zirconium trichloride (P6_3/mcm), sulfur-on-chlorine substitution, 1 in 18 / rev-vdW-DF2 / ΔE_sub 0.3 eV